DFT results

compound	case	functional	remark	¹³⁹La Fermi contact hyperfine coupling [MHz]	lanthanum-139 axial hyperfine parameter b (with A∥ = a + 2b) [MHz]
A-type lanthanum oxide	strontium–vacancy defect pair (SrLa–VO), charge 0, spin 1/2, on the O site with 6 La at a mean 2.73 Å, about Cs symmetry, nucleus: La with 7 O at 2.35 to 2.73 Å, 5.52 Å from the atom with the most spin	r²SCAN on HSE06 geometries	the isotropic part lacks core polarization	9.97	0.15